First-principles data

Calculations on HfWO4 (space group Pc) with DFT-PBEsol yield a volume of 10.8 Å³/atom.